{"compound": "amorphous In-Zn oxide (In:Zn = 1:1)", "system": "O atom (bonded to 2 In and 1 Zn; 3.21 Å from the defect) at interstitial H (charge +1; as a hydroxyl; nearest metals Zn at 2.2 Å, In at 2.6 Å, In at 2.7 Å, In at 2.7 Å and In at 2.9 Å)", "method": "r2SCAN", "remark": "not checked against measurements; a learned potential made the glass; without the cell's charged background, about 0.2 eV higher per unit of positive charge; with the core hole its sign may differ", "O 1s binding energy shift without final-state effects, relative to the O average in the defect-free film [eV]": -0.17, "initial-state O 1s core-level shift (CLS) from the same atom's binding energy in the pristine structure [eV]": 0.19}
{"compound": "La/H co-substituted polar orthorhombic HfO2, La at 3.12% of the cation sublattice and H at 1.56% of the anion sublattice", "system": "fully relaxed at zero stress, one Hf31LaO63H special quasirandom structure, uniform switching path that exchanges the polar and spacer layers", "method": "PBEsol", "remark": "not checked against measurements; another path to the same state is lower", "switching barrier E_b [meV per formula unit]": 89.2}
{"compound": "amorphous indium-gallium oxide (1:1 In:Ga)", "system": "O atom (bonded to 4 In and 1 Ga; 2.93 Å from the defect) at an O vacancy holding one H (charge -1; as H on metal; the missing O was bonded to 4 In; nearest metals In at 2.0 Å, In at 2.1 Å, In at 2.3 Å, In at 2.4 Å and In at 3.8 Å)", "method": "r2SCAN", "remark": "such values missed their lab check; a learned potential made the glass; it may ionize in a larger cell; metals trap two of the electrons, and in HSE06 such forms are almost never as stable as charge +1; the sign means little, as η is near 1", "nuclear quadrupole coupling constant C_Q of ¹⁷O [MHz]": 1.84, "electric field gradient asymmetry parameter": 0.97}
{"compound": "zinc-blende SiGe", "space_group": "F-43m, no. 216", "system": "defect pair of P on the Ge site and P on the Si site, ordered alloy phase, net charge 0, trigonal (C3v) defect symmetry", "method": "HSE06 at r2SCAN's lattice", "mean P–Si distance (3 Si neighbours) at the defect P nearest Si, 64-site cell, 1 k-point [Å]": 2.258, "mean P–Ge distance (3 Ge neighbours) at the defect P nearest Ge, 64-site cell, 1 k-point [Å]": 2.348}
{"compound": "a-MgSiO3", "system": "one Kr atom, at one cell's bottleneck, in a ring of 3 Mg, 3 Si and 6 O atoms, centred 1.19 Å from the nearest atom of the undisturbed glass, closest contact Kr to Mg 2.59 Å, at the transition state", "method": "r2SCAN+rVV10", "remark": "a learned potential made the glass; bonds of the glass change; a lower path may be missing", "q_Bader(Kr) [e]": -0.02, "maximum displacement d_max of any glass atom [Å]": 1.50, "strain energy stored in the glass [eV]": 2.71}
{"compound": "the reaction cyclo[C(CH2CH3)(SiH3)CHCHCHCH]* → (EtCp)* + SiH3* on Ni/Si-terminated NiSi(010) (axes b < a < c)", "method": "harmonic transition-state theory on RPBE//rev-vdW-DF2", "remark": "a pose with a barely broken bond is lower", "log10 of the reverse rate coefficient in s⁻¹ per surface site at 300 °C, for unit coverages of the reacting species": 0.3}
{"compound": "additional iridium atom in the amorphous HfAl2O5 matrix", "system": "charge state q = +3, electron chemical potential at midgap, average over the cells' most stable sites", "method": "HSE06 on r2SCAN geometries", "remark": "not checked against measurements; a learned potential made the glass; the glass settled further in some cells", "dissolution energy with respect to a free Ir atom [eV]": -2.44}
{"compound": "single Co adatom on the Ru_0.75Ga_0.25 top layer of Ru(0001)", "method": "transition-state theory on PBEsol", "remark": "not checked against measurements; a lower route may have been missed; the added element's arrangement is assumed", "surface-diffusion hop rate per path, lowest-barrier direction, 25 °C [s⁻¹]": 73, "surface-diffusion hop rate per path, lowest-barrier direction, 100 °C [s⁻¹]": 10000, "surface-diffusion hop rate per path, lowest-barrier direction, 250 °C [s⁻¹]": 2.8e+06, "surface-diffusion hop rate per path, lowest-barrier direction, 400 °C [s⁻¹]": 6.2e+07}